Computed values

With HSE06 on r2SCAN geometries, we obtain for an In atom (bonded to 5 O; 3.97 Å from the defect) at interstitial H (charge -1; as H on metal; nearest metals In at 1.9 Å, In at 1.9 Å, Ga at 3.2 Å, Ga at 3.2 Å and Zn at 3.3 Å) in InGaZnO4 in a low-density amorphous state at 4.75 g/cm³ (remark: such values missed their lab check, which had only other elements; a learned potential made the glass; usually not the lowest form at this charge; includes a lasting rearrangement of the glass) a quadrupole coupling C_Q of ¹¹⁵In of -248 MHz.